We ran DFT (LDA) on BaCaHfTiO6 (I-4) (at 2.5 GPa) and found that its V/N is 12.2 Å3/atom.